Simulation summary

Mo((CH3)3CNH2)((CH3)3CN)(NH2) adsorbed on Mo/N-terminated β-Mo2N(001) by RPBE//rev-vdW-DF2 (remark: the same calculation in rev-vdW-DF2 missed its lab check) → E_f (vs. Mo(s), CH4(g), NH3(g), H2(g)) 6.56 eV
(Zn, Mo)-codoped w-AlN with Zn on 6.25% and Mo on 2.08% of cation sites, fully relaxed Al44Zn3MoN48 supercell, one special quasi-random structure by HSE06 on r2SCAN+rVV10 geometries (remark: this method missed its lab check) → calculated band-gap energy (counting any defect levels) 2.14 eV
Ag3 cluster on H-terminated Si(111) (one H per top Si atom), lowest-energy structure found, unreacted with the surface by rev-vdW-DF2 (remark: the same calculation in r2SCAN+rVV10 missed its lab check) → energy per atom to break the cluster up completely into isolated adatoms on the surface 0.79 eV, dissociation energy for loss of one atom as an isolated adatom 0.93 eV, formation energy per atom with respect to bulk metal 1.51 eV, average binding energy per atom of the supported cluster, free-atom reference (positive = bound) 1.25 eV
IGZO (P2/m, no. 10), Si_Ga-V_In complex, Ga and Zn ordered in rows, charge -2, on the In site with 6 O at 2.15 to 2.21 Å, atom: O with 1 Si at 1.65 Å and 2 Zn at 2.04 to 2.05 Å, 1.7 Å from the defect by r2SCAN → QTAIM atomic charge of O in the ground state -1.50 e, change in O Bader charge relative to the perfect crystal -0.20 e